DFT results

Cs3Ag2I (P4/mmm) (+3% uniaxial strain along [100]) was studied in DFT (PBEsol), where its total energy per atom referenced to zero strain equals 1.646 meV/atom and its σ_uniaxial (tensile > 0) equals 0.436 GPa. CaCu3InS4 (Ama2) was studied in r2SCAN meta-GGA, where its electron effective mass m* equals 0.24 m_0. Within r2SCAN meta-GGA, TaPt2 (Immm) is found to have a D(E) averaged from about 0.2 eV below to about 0.2 eV above EF of 0.501 states/eV per atom and a ⟨vF⟩ of 6.291 10⁵ m/s. BaMoWO6 (P312) was studied in r2SCAN meta-GGA, where its total magnetic moment per atom equals 0.2 Bohr magnetons per atom. Within BEEF-vdW, Ir3NiGe4 (Pm) is found to have a D(E) averaged from about 0.2 eV below to about 0.2 eV above EF of 0.353 states/eV per atom. Within HSE06 hybrid DFT, Y3PtCd2 (P-3m1) (remark: doubtful: it includes the strain energy of another functional's geometry) is found to have an E_f of -0.7 eV per atom. Within r2SCAN meta-GGA, RbK3I4 (Cmmm) is found to have an electron effective mass m* of 0.34 m_0. Within HSE06 hybrid DFT, SnPb4CGe4 (I-4m2) is found to have a D(E) averaged from about 0.2 eV below to about 0.2 eV above EF of 0.162 states/eV per atom. V2Os (P-3m1) was studied in SevenNet-l3i5 (machine-learned potential), where its E_f equals -0.3 eV per atom. ordered Ba0.5Sr0.5Cr2O4 (P-31m) was studied in r2SCAN meta-GGA, where its total magnetic moment per atom equals 0.9 Bohr magnetons per atom. ordered AlP0.2As0.6Sb0.2 (Imm2) was studied in GFN1-xTB (tight binding) (remark: without LO-TO splitting), where its highest phonon wavenumber at q = 0 (without LO–TO splitting) equals 415 1/cm. Si3Ge7 (I-4m2) was studied in HSE06 hybrid DFT, where its computed Eg (direct) equals 0.954 eV. Nb4GaC2P (P-6m2) was studied in LDA+SOC, where its computed VBM–CBM gap equals 0.0 eV. MoRh3Al2 (P4/mmm) (-1.5% uniaxial strain along [001]) was studied in r2SCAN meta-GGA, where its V/N equals 14 Å^3/atom. CuNiSn (P-62m) was studied in DFT (PBEsol), where its computed VBM–CBM gap equals 0.0 eV. Within rVV10+U, C6H23N3NiO7Se (P-1) is found to have a total magnetic moment per atom of 0.0 Bohr magnetons per atom. La4PtNi2Pd (Pmm2) was studied in HSE12s, where its D(E) averaged from about 0.2 eV below to about 0.2 eV above EF equals 0.646 states/eV per atom. Within DFT-LDA, Ni2AgS4 (P2/m) (at 3 GPa) is found to have a D(E) averaged from about 0.4 eV below to about 0.4 eV above EF of 0.437 states/eV per atom. Fr3CuAg2P2 (C2/m) was studied in HSE06 hybrid DFT, where its electron effective mass m* equals 0.32 m_0. Within rVV10, NbW2S3Te3 (Cm) (-1.2% biaxial strain in the (100) plane) is found to have a V/N of 23 Å^3/atom. PbH2S2 (P-3m1) was studied in r2SCAN+rVV10, where its computed Eg (direct) equals 2.786 eV. C5H12Se4 (I-4) was studied in HSE06 hybrid DFT, where its computed VBM–CBM gap equals 4.7 eV. Within HSE06 hybrid DFT, URuIn5 (P4/mmm) (remark: not the ground state) is found to have a total magnetic moment per atom of 0.4 Bohr magnetons per atom. Within r2SCAN meta-GGA, laitakarite (Bi4Se3) is found to have an E_f of -0.3 eV per atom. Ga5N3As2 (R3m) (on the lattice of Ga5N3P2) was studied in r2SCAN meta-GGA, where its computed VBM–CBM gap equals 0.0 eV. Within r2SCAN+rVV10, FeSnPb (Ima2) (spins ferromagnetic) is found to have a total magnetic moment per atom of 0.9 Bohr magnetons per atom. Nb3B4 (Immm) was studied in OFR2, where its D(E) averaged from about 0.2 eV below to about 0.2 eV above EF equals 0.291 states/eV per atom. Within HSE06 hybrid DFT, LaLuAl2O6 (P4/mmm) (at 6 GPa) is found to have a lattice constant a of 3.688 Å, a c of 7.368 Å, a mass density of 7.687 g/cm^3, a mean distance to the closest neighbouring atom of 1.983 Å, a shortest center-to-vertex distance in the Lu coordination polyhedron of 2.564 Å and a longest Lu–neighbour distance in the first coordination sphere of 2.608 Å. Ti2CdI4 (C2/m) was studied in DFT (PBEsol), where its bulk modulus B equals 14 GPa. Ba2LaRuO6 (R-3) (-0.8% uniaxial strain along [1-100]) was studied in TASK, where its total magnetic moment per atom equals 0.3 Bohr magnetons per atom. Within r2SCAN meta-GGA, MnPd3Ni4 (Immm) is found to have an E_f of -0.1 eV per atom. Rb2LiInH6 (Fm-3m) was studied in r2SCAN meta-GGA, where its E_f equals -0.2 eV per atom.